Formula  Symmetry  Theory  Static permittivity
SbAlO3  R3m  DFT (PBEsol)  19.4
Al4GaP3Se3  Pmm2  r2SCAN+D3(BJ)-ATM  9.1